Calculated properties

(11-20)-oriented rhombohedral La₄Te₃S surface (space group R-3m), 10.9 Å thick by r²SCAN -> surface energy γ 0.82 J/m2